First-principles data

Sr$_{2}$Ag$_{2}$HfSe$_{5}$ (C2/m, #12) was studied in WC (remark: doubtful: the gap is so narrow that the bands may be crossed or inverted), where its theoretical lowest direct bandgap equals 0.445 eV.
Within LDA, B$_{4}$P$_{2}$AsSb (Amm2, #38) (2.5 GPa) is found to have a theoretical lowest direct bandgap of 0.802 eV.
Within HISS+SOC, Cd$_{4}$Zn$_{2}$Se$_{5}$Te (P3m1, #156) is found to have a theoretical lowest direct bandgap of 0.778 eV and a reciprocal of the direction-averaged inverse hole effective mass of 0.314 m0.
Within GW (G0W0 from HSE06), AlNbO$_{4}$ (F-43m, #216) is found to have a theoretical lowest direct bandgap of 7.696 eV.
Within HSE06, Ga$_{4}$AlBN$_{6}$ (R3, #146) (2 GPa) is found to have a theoretical lowest direct bandgap of 4.170 eV.
MgCN$_{2}$ (P6$_{3}$/mmc, #194) (under uniaxial strain of -2.4% in the [1-100] direction) was studied in HSE06, where its theoretical lowest direct bandgap equals 5.314 eV, its E$_{strain}$ equals 2.913 meV per atom and its applied uniaxial stress (σ > 0 for tension) equals -3.373 GPa.
Zn$_{3}$TeS$_{2}$ (I2$_{1}$2$_{1}$2$_{1}$, #24) (+3% (001) biaxial strain) was studied in HISS, where its theoretical lowest direct bandgap equals 2.180 eV.
Within HSE06, InGaBP3 (P3m1) (-1% biaxial strain in the (0001) plane) is found to have a theoretical lowest direct bandgap of 0.967 eV, an E$_{strain}$ of 2.248 meV per atom and an average in-plane normal stress (+ tensile, − compressive) of -1.879 GPa.